HfNiLa2O6 (P2_1/c, #14) | r2SCAN+U | bulk elastic modulus: 162 GPa
RhGa14SiN16 (Cm, #8) | r2SCAN meta-GGA | bulk elastic modulus: 195 GPa
Li8Cd4InSn2SbTe16 (Pm) | r2SCAN+rVV10 | bulk elastic modulus: 27 GPa
ZnCu4Ni (C2, #5) | r2SCAN meta-GGA | bulk elastic modulus: 165 GPa